| formula | symmetry | case | theory | remark | result |
|---|---|---|---|---|---|
| MgAgSn | I4/mmm, #139 | (110) facet, 4.5 Å film | LDA | - | mean density of states in a window of roughly ±0.2 eV centred on EF 0.336 states/eV per atom |
| Mg2Sc3Ni2 | Cmmm, #65 | (110) facet, 3.6 Å film | PBEsol | - | mean density of states in a window of roughly ±0.2 eV centred on EF 1.357 states/eV per atom; spin polarization P close to the Fermi level 13.14 %; highest spin moment of any atom 0.735 μB |
| La2Rh2Zn | C2/c | - | r2SCAN+D3(BJ) | - | mean density of states in a window of roughly ±0.2 eV centred on EF 0.536 states/eV per atom |
| BaPdAs | P-6m2 | (11-20) surface, 8.6 Å film | PBEsol | - | mean density of states in a window of roughly ±0.2 eV centred on EF 0.780 states/eV per atom |
| Mg3YCu3 | P6_3/m, #176 | (0001) facet, 10.9 Å film | r2SCAN | - | mean density of states in a window of roughly ±0.2 eV centred on EF 0.506 states/eV per atom |
| CaZnGa3 | I-4m2, #119 | (100) facet, 4.2 Å film | r2SCAN | doubtful | mean density of states in a window of roughly ±0.2 eV centred on EF 0.366 states/eV per atom |
| Hf4AlP | P4/mcc, #124 | (101) facet, 8.2 Å film | HSE06 | - | mean density of states in a window of roughly ±0.2 eV centred on EF 0.529 states/eV per atom |
| Ga2AsSb | P2_1, #4 | - | r2SCAN+D3(BJ) | - | mean density of states in a window of roughly ±0.2 eV centred on EF 0.356 states/eV per atom |
| Ba2N2F | C2/c, #15 | (010) facet, 4.1 Å film | BLYP | - | mean density of states in a window of roughly ±0.2 eV centred on EF 0.440 states/eV per atom |
| V4Fe4Ir5 | I4/m | (100) surface, 9.4 Å film | r2SCAN | doubtful | mean density of states in a window of roughly ±0.2 eV centred on EF 0.847 states/eV per atom; spin polarization P close to the Fermi level -24.83 %; highest spin moment of any atom 3.011 μB |
| Zr3Ga5 | Cmcm, #63 | (110) facet, 11.0 Å film | PBEsol | - | mean density of states in a window of roughly ±0.2 eV centred on EF 0.651 states/eV per atom |
| Ca3Mg2In2 | - | (001) film, about 10 Å thick (on the ordered crystal's own axes), with Sr for the outermost Ca | r2SCAN | - | mean density of states in a window of roughly ±0.2 eV centred on EF 0.589 states/eV per atom |
| MoFe4 | I4/m, #87 | - | r2SCAN | doubtful | mean density of states in a window of roughly ±0.2 eV centred on EF 0.529 states/eV per atom; spin polarization P close to the Fermi level 7.80 %; highest spin moment of any atom 2.575 μB |
| HfNbPd | - | (100)-oriented film, about 8 Å thick (on the ordered crystal's own axes), with Ni for the outermost Pd | HSE06 | - | mean density of states in a window of roughly ±0.2 eV centred on EF 0.677 states/eV per atom |
| Mg2Y3Au2AgIn | Amm2, #38 | (110) facet, 5.8 Å film | optPBE-vdW | - | mean density of states in a window of roughly ±0.2 eV centred on EF 0.901 states/eV per atom |
| Ru2Ni3Cu2 | R3m, #160 | (11-20) facet, 5.2 Å film | PBEsol | - | mean density of states in a window of roughly ±0.2 eV centred on EF 1.383 states/eV per atom; spin polarization P close to the Fermi level -40.32 %; highest spin moment of any atom 0.621 μB |
| Pd3AuSn2Sb6 | R-3, #148 | (0001) facet, 3.8 Å film | r2SCAN+SOC | - | mean density of states in a window of roughly ±0.2 eV centred on EF 0.381 states/eV per atom |
| ZrIn2Al | I4/mmm | (100) surface, 6.2 Å film | LDA | - | mean density of states in a window of roughly ±0.2 eV centred on EF 0.722 states/eV per atom |
| Ca3Y | P4/nmm | (101) surface, 11.1 Å film | LDA | - | mean density of states in a window of roughly ±0.2 eV centred on EF 1.528 states/eV per atom |
| TiPd2In | P6_3/mmc, #194 | (10-10) facet, 3.8 Å film | r2SCAN | - | mean density of states in a window of roughly ±0.2 eV centred on EF 1.278 states/eV per atom |
| uranium monosilicide (USi) | Pnma, #62 | - | PBEsol | - | mean density of states in a window of roughly ±0.2 eV centred on EF 1.993 states/eV per atom; spin polarization P close to the Fermi level 34.82 %; highest spin moment of any atom 1.056 μB |
| Au4Ag3Sn2 | C2/m | (100) surface, 13.1 Å film | HSE06 | - | mean density of states in a window of roughly ±0.2 eV centred on EF 0.256 states/eV per atom |
| Fe5Sb4 | I4/m, #87 | (110) facet, 13.1 Å film | PBEsol | - | mean density of states in a window of roughly ±0.2 eV centred on EF 0.950 states/eV per atom; spin polarization P close to the Fermi level -34.31 %; highest spin moment of any atom 2.067 μB |
| NbRuRhAl | - | (110)-oriented film, about 8 Å thick, with Ga for the outermost Al | HSEsol | - | mean density of states in a window of roughly ±0.2 eV centred on EF 0.384 states/eV per atom |